First-principles data

Crystal  Space group  Case  Theory  Remark  Result
CuAu-ordered Ga₂AsP  #115  -4.5% equibiaxial strain in (001)  PW91  doubtful  electron effective mass m* 0.35 m0
VPtTe₄  #10  -  HSEsol  -  net spin moment 0.30 μ_B/atom
SnGeO₃  #12  -  r2SCAN+rVV10  -  electron effective mass m* 0.33 m0
Pb2Ge2Se2TeS  P4/mmm  -  PBEsol  -  ΔEf -0.24 eV/atom